| formula | symmetry | functional | result |
|---|---|---|---|
| TlCaMnCl5 | C2/c | r2SCAN+U+rVV10 | Curie Weiss temperature -1.5 K |
| tetragonal Fe$_{4}$Pd$_{5}$Cu | P4/mmm | r2SCAN | mean Bader charge (Fe) 0.60 e; mean Bader charge (Pd) -0.52 e; mean Bader charge (Cu) 0.20 e |
| tetragonal Fe$_{4}$RuAl$_{5}$ | P4/mmm | r2SCAN | log moment slope with log volume 1.35; hydrostatic bulk modulus 145 GPa |
| Sr2MoO5 | C2/m | r2SCAN shifted to the HSE06 gap | onset of direct absorption at 1 per μm 3.85 eV; calculated onset above band gap 0.14 eV; onset of direct absorption at 10 per μm 4.35 eV; direct absorption at 589 nm 0.00 per μm; efficiency of an ideal solar cell 0.5 μm thick by direct absorption 0.2 % |
| triclinic C$_{6}$H$_{10}$Ag$_{2}$I$_{2}$N$_{2}$S$_{2}$ | P$\bar{1}$ | r2SCAN+rVV10 shifted to the HSE06 gap | calculated onset above band gap 0.25 eV; onset of direct absorption at 10 per μm 2.65 eV; direct absorption at 589 nm 0.060 per μm; efficiency of an ideal solar cell 0.5 μm thick by direct absorption 15.6 % |
| α-Rb$_{2}$C$_{2}$O$_{4}$ | - | r2SCAN | mean electron mass 5.10 electron masses |
| La2Ni4AgP3 | P-4m2 | r2SCAN | mean Bader basin volume (La) 19.5 Å³; mean Bader basin volume (Ni) 12.6 Å³; mean Bader basin volume (Ag) 16.8 Å³; mean Bader basin volume (P) 18.0 Å³ |
| NaBiCl4 | C2/c | r2SCAN shifted to the HSE06 gap with spin–orbit coupling | refractive index at long wavelengths 1.92; electronic permittivity 3.67; refractive index at 589 nm 2.00; birefringence at long wavelengths 0.035; birefringence at 589 nm 0.042; Abbe number 14 |
| orthorhombic Sr$_{2}$MgAg | Amm2 | r2SCAN | elastic constant (C11) 34.7 GPa; elastic constant (C12) 21.2 GPa; elastic constant (C13) 16.9 GPa; elastic constant (C22) 27.9 GPa; elastic constant (C23) 18.3 GPa; elastic constant (C33) 32.8 GPa |
| orthorhombic CaLaIr$_{2}$Al | Imm2 | r2SCAN | energy of formation -0.79 eV per atom |
| Al2TeS4 | I4/m | r2SCAN with spin–orbit coupling | valence spin splitting 0.00 meV; valence spin splitting coefficient α 0.00 eV Å; conduction spin splitting 0.00 meV; conduction spin splitting coefficient α 0.00 eV Å |
| orthorhombic YZrIn$_{2}$ | Pmmm | r2SCAN | resistivity times mean free path along worst axis 32.9 ×10⁻¹⁶ Ω m² |